## Al-site Co at the [1-10] symmetric tilt Σ3 (112) grain boundary in CsCl-type RuAl, one impurity atom per 0.87 nm²
RPBE results
remark: not checked against measurements
segregation energy from a substitutional site in bulk RuAl (negative if bound) (most stable site): -0.45 eV